Q: What does PBE0-D3(BJ)//ωB97X-D3(BJ) give for gaseous Mo(MeCp)(NO) (name: (methylcyclopentadienyl)(nitrosyl)molybdenum) (remark: not checked against measurements; a ground state's spin is unsure)?
A: The IP_vert is 6.47 eV, the adiabatic ionization potential is 6.25 eV, the E(neutral) − E(anion) with both at the neutral equilibrium geometry is 1.02 eV and the adiabatic EA is 1.22 eV.

Task: estimate the r²SCAN-D4//ωB97X-D3(BJ) result for gaseous TaCl4(SMe) (name: tetrachloro(methanethiolato)tantalum) (remark: not checked against measurements).
Answer: IP_vert 9.53 eV, adiabatic ionization potential 8.67 eV, E(neutral) − E(anion) with both at the neutral equilibrium geometry 2.00 eV, adiabatic EA 2.29 eV and vertical detachment energy (VDE) of the anion 2.50 eV